Bi incorporated in Si(001) at ε = +1.5% under Sb exposure with Δμ(Sb) = −0.46 eV; r²SCAN; surface energy γ 0.761 J m-2; clearing potential Δμ_clear -1.11 eV; averaged surface stress 0.00558 N/m; distance in μ from phase coexistence 0.63 eV; energy of the segregated relative to the unsegregated state -1.95 eV